Calculated properties

* CaPt2Zn4 [P42/mnm]: DFT-PBEsol calculated band-gap energy 0.00 eV
* CuPdSe4 [P2/c]: DFT (r2SCAN) formation energy -0.18 eV/atom
* Tl2PbBi [P4mm], (110) surface: DFT-PBEsol workfunction 3.88 eV
* NaInSnSe4 [I-4]: r2SCAN+rVV10 cell volume per atom 30.8 Å³/atom
* GdNi(SO4)(OH)3 [Pnma]: r2SCAN+U mass per unit volume 4.55 g/cm³, E_hull (compound itself excluded from the hull) -20 meV atom⁻¹
* ZrNb2Al4(301) surface [I4/mmm]: DFT (r2SCAN) E_surf 2.13 J m⁻²
* CdRuTe4(111) surface [P2/m]: DFT (r2SCAN) E_surf 0.18 J m⁻²
* Sr3Ga3SbSi2O14 [P321]: hybrid DFT (HSE06) magnetization M 0.00 μB/atom
* Ni2Mn3O8 [C2/m]: DFT-PBEsol cell volume per atom 9.4 Å³/atom
* TbNiGe2 [Immm]: DFT (r2SCAN) K_0 114 GPa
* Ba2GeN [P21/c], neutral V_N, N-rich: DFT (r2SCAN) formation enthalpy 1.18 eV
* GdPt2Zn3 [P6/mmm]: DFT (r2SCAN) cell volume per atom 17.2 Å³/atom